Computed values

BSe in P-3m1, no. 164 by SevenNet-0+D3(BJ) (machine-learned potential) (remark: doubtful: it relaxed to a cell whose proportions differ from the given one's by over 8%) → min. optical phonon freq. at Γ (imag. as negative) 91.98 1/cm
NaLi2ScP2 in P-3m1, no. 164 by PET-OMat-S+D3(BJ) (machine-learned potential) → bulk modulus K 53 GPa
Zn7S3SeTe3 in R3m, no. 160 by HSE06 → ΔEf -0.7 eV atom⁻¹
ordered Sn0.5Ge1.5C in P3m1, no. 156, +1.6% (0001) biaxial strain by PET-OMAD-S (machine-learned potential) → elastic strain energy 5.503 meV/atom, average of the two in-plane principal stresses (tension taken as positive) 3.226 GPa
Al2CO in R-3m, no. 166 by PET-OMat-S (machine-learned potential) → min. optical phonon freq. at Γ (imag. as negative) 143.9 1/cm, lattice thermal conductivity at 300 K, averaged over x, y and z 11.37 W/(m·K), phonon thermal conductivity κph in the plane normal to c at 300 K 11.84 W/(m·K), c-axis component of the lattice thermal conductivity tensor at 300 K 10.43 W/(m·K), lattice thermal conductivity (κxx + κyy + κzz)/3 at 300 K with one isotope per element 11.38 W/(m·K)
Ti2Pt2GeC in R3m, no. 160 by EV93 → electron effective mass 0.46 m0
K2NiF4-type Ca2SiO4, +2% (100) biaxial strain by r²SCAN+D4 → elastic strain energy 8.631 meV/atom, average of the two in-plane principal stresses (tension taken as positive) 6.354 GPa
Ta2NbAu in P4/mmm, no. 123 by PBEsol → θD^el 259.5 K
ordered Ge0.5Si0.5C in R3m, no. 160, 5 GPa by HSE12s → computed lowest direct bandgap 2.914 eV
W2TiC2Si in Amm2, no. 38 by PBEsol → electronic density of states near the Fermi level (within about 0.2 eV) 0.710 states/eV per atom, isotropically averaged Drude plasma energy 3.259 eV, (ρλ)_avg over directions 13.03 10⁻¹⁶ Ω m²
Sr6Ag3Al2Sn in C2 by r²SCAN+D3(BJ)-ATM → ΔEf -0.3 eV atom⁻¹
LiSr2CuBi2 in P-6m2 by PBEsol → Voigt–Reuss–Hill shear modulus 28.43 GPa, Young's modulus E in the Hill approximation 68.56 GPa, stiffness matrix element C11 91.19 GPa, stiffness matrix element C12 24.40 GPa, stiffness matrix element C13 21.02 GPa, stiffness matrix element C33 49.83 GPa
GaAl2P2As in Imm2, no. 44 by HSE06 → computed electronic band gap 2.1 eV
BeCuGaTe3 in Cm, no. 8 by HSE06 → volume per atom 26 A^3/atom
La2NiO2 in I4/mmm, no. 139 by r²SCAN (remark: doubtful: the cell's symmetry or starting geometry may have kept it from a lower structure; without LO-TO splitting) → highest Γ-point phonon frequency 292 1/cm
TaVGa in Imma, no. 74, -0.5% (100) biaxial strain by HSE06 → volume per atom 15 A^3/atom
BaScSn in P4/nmm, no. 129 by PBEsol → resistivity–mean free path product in the basal plane 20.81 10⁻¹⁶ Ω m², ρλ along the c-axis 20.35 10⁻¹⁶ Ω m², Poisson's ratio νH in the Hill approximation 0.309, longitudinal sound velocity vl (polycrystalline) 3.329 km/s, shear sound speed (polycrystalline) 1.749 km/s, θD^el 182.0 K
AlLaAg2 in R-3m by PET-OMAD-S (machine-learned potential) → ΔEf -0.3 eV atom⁻¹
ordered Sn0.25Ge0.75S2 in C2/m, no. 12 by rVV10 (remark: without LO-TO splitting) → highest Γ-point phonon frequency 366 1/cm
BaZn2AlSn in I4mm, no. 107 by SevenNet-0 (machine-learned potential) (remark: doubtful: it relaxed to a cell whose proportions differ from the given one's by over 8%) → bulk modulus K 38 GPa
Al2O3 in Cmc21, no. 36, +3% (001) biaxial strain, out-of-plane dimension fixed by rigid-ion Morse (force field) → elastic strain energy 11.59 meV/atom, average of the two in-plane principal stresses (tension taken as positive) 5.451 GPa
Ti4Pt in R-3m, no. 166 by PET-OMat-S (machine-learned potential) → volume per atom 16 A^3/atom
Li2SrPbSb2 in P-3m1, no. 164 by r²SCAN+D3(BJ) → harmonic average of the effective mass of holes over crystal directions 0.251 m0, median energy of optical transitions 2.213 eV
Ta2B in R3m, no. 160 by PBEsol → ρλ along the c-axis 59.62 10⁻¹⁶ Ω m²